Simulation summary

The point defect Al(i)^× in AlCsC2O6 [R-3] (40-atom cell) was studied in DFT (r2SCAN), where its net spin moment of the cell equals 1 μB and its largest spin moment on one atom equals 0.391 μB.

Within DFT (PBEsol), the point defect Bi(S) (site 2 of 3) in CuLa3SiS7 [P63] (1 in 14) (remark: doubtful) is found to have a net spin moment of the cell of 0.497 μB and a largest spin moment on one atom of 0.095 μB.

Within PBEsol+SOC, the point defect Ni(Mg) (site 1 of 2) in clinopyroxene MgGeO3 (1 in 8) is found to have a net spin moment of the cell of 1.998 μB, a largest spin moment on one atom of 1.563 μB and a largest orbital moment on one atom, in size of 0.137 μB.

Sb substituting for Te in Zn3S2Te [P3m1] (1 in 4) was studied in DFT (PBEsol) (remark: doubtful: the moment doesn't fit the electron count, so bands are partly filled on this k-mesh), where its net spin moment of the cell equals 0.556 μB and its largest spin moment on one atom equals 0.118 μB.